compound; theory; remark; result
Bi (0001)/Al-terminated Ta2AlC (0001) (211 MAX type) stack; r2SCAN+rVV10; -; "work of separation 1.12 J/m²; work of adhesion (at most twice the metal's surface energy) 0.622 J/m²; contact angle 0 degrees; spacing 2.42 Å"
Sn (110) (I4_1/amd)/V3B2 (100) (P4/mbm) stack; r2SCAN+rVV10; -; "work of separation 3.30 J/m²; shortest distance across 2.39 Å; contact potential 0.945 eV"
I4/mcm Mo5Ge3(110) on P3121 AlAsO4(01-12); r2SCAN+rVV10; -; "shortest distance across 2.23 Å; interface dipole -1.76 eV"
CdZnTe2 (112) (P-4m2) [zincblende (110)] grown on RbTbS2 (10-14) (R-3m); r2SCAN+rVV10 with HSE06 band edges; 4f levels left out; "valence offset (film less substrate) 1.00 eV; conduction offset (film less substrate) -0.593 eV"